BEEF-vdW run on Cu₅Ge (R32) finished: average DOS within approximately ±0.4 eV of the Fermi level = 0.280 states/eV per atom
SCAN+rVV10 run on TaPd (P4/nmm) finished: average DOS within approximately ±0.4 eV of the Fermi level = 0.552 states/eV per atom
DFT-LDA run on BaMg4Ge3 (P4/mmm), neutral Ge interstitial, 32-atom cell finished: average DOS within approximately ±0.4 eV of the Fermi level = 0.239 states/eV per atom
HSEsol run on Mg₃Y₃Au₂Cu (P31m), neutral gold-site vacancy (V_Au), 27-atom simulation cell finished: average DOS within approximately ±0.4 eV of the Fermi level = 0.625 states/eV per atom
HSEsol run on Ti₄MoRu₃ (P4/mmm), hafnium dopant on a titanium site (Hf_Ti) (next to 8 Ru), site fraction 1/16 finished: average DOS within approximately ±0.4 eV of the Fermi level = 0.436 states/eV per atom
rev-vdW-DF2 run on ordered MoOI₃.₅Cl₀.₅ (P1) finished: average DOS within approximately ±0.4 eV of the Fermi level = 0.543 states/eV per atom
GGA-PBEsol run on La₅In₃ (C2/c), neutral lanthanum on the indium site (La_In) (next to 2 In and 8 La), 32-atom simulation cell finished: average DOS within approximately ±0.4 eV of the Fermi level = 1.192 states/eV per atom
DFT-LDA run on LaCuGa (P31m), neutral hydrogen interstitial (Hᵢ), 27-atom simulation cell finished: average DOS within approximately ±0.4 eV of the Fermi level = 0.566 states/eV per atom
WC run on CsCl-type RhIn (Pm3̄m), hafnium dopant on a rhodium site (Hf_Rh), site fraction 1/16 finished: average DOS within approximately ±0.4 eV of the Fermi level = 0.546 states/eV per atom
GGA-PBEsol run on RhIr3 (Fmmm) finished: average DOS within approximately ±0.4 eV of the Fermi level = 1.015 states/eV per atom, Hill-averaged shear modulus GH = 231.4 GPa, Young's modulus E in the Hill approximation = 573.8 GPa, isotropic Poisson ratio (VRH) = 0.239, longitudinal acoustic velocity (polycrystalline average) = 5.769 km s⁻¹, transverse sound velocity vt of the polycrystalline aggregate = 3.376 km s⁻¹
HSE run on Sr3AlO (Pm-3m) finished: average DOS within approximately ±0.4 eV of the Fermi level = 0.546 states/eV per atom
optB88-vdW run on Ba₅V₅O₁₄ (P3̄m1) finished: average DOS within approximately ±0.4 eV of the Fermi level = 0.398 states/eV per atom, spin polarization near the Fermi level = 42.11 %, maximum spin magnetic moment on a single atom = 1.759 Bohr magnetons
TASK run on Ca₄CuGa (I422) finished: average DOS within approximately ±0.4 eV of the Fermi level = 0.735 states/eV per atom
r2SCAN+SOC run on Sc₂TiNbGe₂ (P4̄m2) finished: average DOS within approximately ±0.4 eV of the Fermi level = 0.687 states/eV per atom
r²SCAN run on WV₂IrO₈ (Imm2), scandium dopant on a vanadium site (Sc_V) (site 2 of 2), site fraction 1/6 finished: average DOS within approximately ±0.4 eV of the Fermi level = 0.206 states/eV per atom, spin polarization near the Fermi level = 76.49 %, total spin moment ms of the cell = 7 Bohr magnetons, maximum spin magnetic moment on a single atom = 1.446 Bohr magnetons
HSE run on Ir₅Sn₇ (I4mm), gallium dopant on a tin site (Ga_Sn) (site 2 of 3), site fraction 1/21 finished: average DOS within approximately ±0.4 eV of the Fermi level = 0.314 states/eV per atom
r²SCAN run on TaV2Si6 (C222), Nb substituting for Ta, 1 in 4 finished: average DOS within approximately ±0.4 eV of the Fermi level = 0.383 states/eV per atom
SCAN+rVV10 run on RuIn₂ (P4/mmm), neutral indium self-interstitial (Inᵢ), 24-atom simulation cell finished: average DOS within approximately ±0.4 eV of the Fermi level = 0.493 states/eV per atom
DFT-LDA run on W₃B (Cmcm), neutral hydrogen interstitial (Hᵢ), 24-atom simulation cell finished: average DOS within approximately ±0.4 eV of the Fermi level = 0.503 states/eV per atom
rev-vdW-DF2 run on ZrCuGa (F4̄3m) finished: average DOS within approximately ±0.4 eV of the Fermi level = 0.223 states/eV per atom
r²SCAN run on BaMgPdZn (R3m) finished: average DOS within approximately ±0.4 eV of the Fermi level = 0.535 states/eV per atom
r²SCAN run on Zr3TiMoC5 (Cm), neutral Mo-on-Zr antisite (site 1 of 3), 30-atom cell finished: average DOS within approximately ±0.4 eV of the Fermi level = 0.263 states/eV per atom
r2SCAN+SOC run on Sc₄C₂Bi (R3̄m), germanium dopant on a bismuth site (Ge_Bi), site fraction 1/4 finished: average DOS within approximately ±0.4 eV of the Fermi level = 0.520 states/eV per atom
AM05 run on Mo₃Cu₄Al₄ (Cm), cobalt dopant on a copper site (Co_Cu) (site 4 of 4), site fraction 1/12 finished: average DOS within approximately ±0.4 eV of the Fermi level = 0.557 states/eV per atom